r2SCAN+U+rVV10 run on FeZrBr7 (space group Pc) finished: mean Bader charge (Fe) = 1.41 e, mean Bader charge (Zr) = 2.21 e, mean Bader charge (Br) = -0.52 e
DFT (r2SCAN) run on Ba3Ga3N5 (space group P-1) finished: mean Bader charge (Ba) = 1.39 e, mean Bader charge (Ga) = 1.48 e, mean Bader charge (N) = -1.73 e
r2SCAN+rVV10 run on ThGeTe (space group I4/mmm) finished: mean Bader charge (Th) = 1.84 e, mean Bader charge (Ge) = -0.79 e, mean Bader charge (Te) = -1.05 e
r2SCAN+rVV10 run on C3H7KN8O4 (space group P-1) finished: mean Bader charge (K) = 0.88 e, mean Bader charge (C) = 1.38 e, mean Bader charge (O) = -1.11 e, mean Bader charge (N) = -0.56 e, mean Bader charge (H) = 0.56 e
DFT (r2SCAN) run on VOs (space group Pm-3m) finished: mean Bader charge (V) = 1.22 e, mean Bader charge (Os) = -1.22 e
r2SCAN+rVV10 run on C15H13ClN2S (space group P-1) finished: mean Bader charge (C) = 0.12 e, mean Bader charge (H) = 0.07 e, mean Bader charge (N) = -1.30 e, mean Bader charge (S) = 0.13 e, mean Bader charge (Cl) = -0.27 e
DFT (r2SCAN) run on Sc2Ru3Si4 (space group C2/c) finished: mean Bader charge (Sc) = 1.58 e, mean Bader charge (Ru) = -1.10 e, mean Bader charge (Si) = 0.03 e
DFT (r2SCAN) run on CaAg2V4O12 (space group P4/nbm) finished: mean Bader charge (Ag) = 0.82 e, mean Bader charge (Ca) = 1.68 e, mean Bader charge (V) = 2.26 e, mean Bader charge (O) = -1.03 e
r2SCAN+rVV10 run on La3SbAsN (space group P21/m) finished: mean Bader charge (La) = 1.68 e, mean Bader charge (Sb) = -1.70 e, mean Bader charge (As) = -1.69 e, mean Bader charge (N) = -1.66 e
r2SCAN+rVV10 run on C10H12N2O5 (space group P21) finished: mean Bader charge (C) = 0.61 e, mean Bader charge (H) = 0.20 e, mean Bader charge (O) = -1.20 e, mean Bader charge (N) = -1.30 e
r2SCAN+U run on K4UNb3O12 (space group Im-3m) finished: mean Bader charge (K) = 0.84 e, mean Bader charge (U) = 2.86 e, mean Bader charge (Nb) = 2.88 e, mean Bader charge (O) = -1.24 e
DFT (r2SCAN) run on TaFe2Pt (space group I-4m2) finished: mean Bader charge (Ta) = 1.28 e, mean Bader charge (Fe) = 0.10 e, mean Bader charge (Pt) = -1.48 e